K(110) on Mo2N(101) (anti-anatase structure)
functional: r²SCAN+rVV10
remark: this method failed its lab check
ideal work of separation (W_sep): 1.26 J/m^2
work of adhesion (limited to the metal's work of cohesion): 0.26 J/m^2
equilibrium contact angle: 0 degrees

CdGeAs₂(110) [I4̄2d] deposited on La₂O₃(0001) [P3̄m1]
functional: r²SCAN+rVV10
separation work: 0.68 J/m^2
smallest cross-interface atomic separation: 1.84 Å
interface dipole potential step ΔV: 1.29 eV

AlInAs₂(100) [P4̄m2] [zincblende (110)] deposited on InGaP₂(112) [P4̄m2] [zincblende (110)], coincidence cell 4
functional: r²SCAN+rVV10
separation work: 1.87 J/m^2
min. cross-interface atomic distance: 2.36 Å
interfacial dipole shift: 0.06 eV

SrV₂O₆(001) [Pnma] deposited on HfO₂(110) [Pca2₁]
functional: r²SCAN+rVV10
separation work: 1.56 J/m^2
smallest cross-interface atomic separation: 1.93 Å
interface dipole potential step ΔV: 0.33 eV

VP(101̄0) [P6₃/mmc] deposited on TiW(100) [Fd3̄m] [bcc (100)]
functional: r²SCAN+rVV10
separation work: 3.97 J/m^2
smallest cross-interface atomic separation: 2.35 Å
contact potential across the interface: 1.03 eV

I4/mmm Ba2ZrO4(001) on F-43m GaAs(110)
functional: r²SCAN+rVV10
separation work: 0.56 J/m^2
smallest cross-interface atomic separation: 1.85 Å
interface dipole potential step ΔV: -2.51 eV

Cmcm ZrGe2(001) on Pnnm FeP2(001)
functional: r²SCAN+rVV10
remark: this method failed a lab check: work of separation
separation work: 2.49 J/m^2

YB₁₂(110) [Fm3̄m] deposited on GeTe(110) [Fm3̄m]
functional: r²SCAN+rVV10
remark: this method failed a lab check: work of separation
separation work: 1.63 J/m^2